{"formula": "YTiSn", "sg": "P4/nmm", "xc": "r²SCAN", "calculated band gap with spin-orbit coupling [eV]": 0.00}
{"formula": "MnP-type ruthenium arsenide", "xc": "r²SCAN", "mean Bader basin volume (Ru) [Å³]": 15.1, "mean Bader basin volume (As) [Å³]": 15.3}
{"formula": "FePt5Cu2", "sg": "I4/mmm", "xc": "HSE", "calculated band gap [eV]": 0.00}
{"formula": "Sc10RuAl3", "sg": "P63/mmc", "xc": "r²SCAN", "mean Bader basin volume (Sc) [Å³]": 16.8, "mean Bader basin volume (Ru) [Å³]": 37.7, "mean Bader basin volume (Al) [Å³]": 33.3}
{"formula": "CaReN2", "sg": "P4/mmm", "xc": "r²SCAN", "energy of formation [eV/atom]": -0.81}
{"formula": "In2TiCl5", "sg": "Cm", "xc": "HSE", "calculated least direct gap [eV]": 2.68}
{"formula": "CdZrWO6", "sg": "P42nm", "xc": "r²SCAN", "nearest neighbours (W–O) [Å]": 1.91, "nearest neighbours (Zr–O) [Å]": 2.08, "nearest neighbours (Cd–O) [Å]": 2.22}
{"formula": "Nb3SBr4Cl3", "sg": "P3m1", "xc": "r²SCAN+rVV10", "distance to the next valence band [eV]": 0.00}